{"compound": "In₄NPSbAs", "space_group": "I4̄", "method": "HSE06", "energy of mixing from In4NPAs2 and In4NPSb2 in the I-4 structure [meV/atom]": -3.009}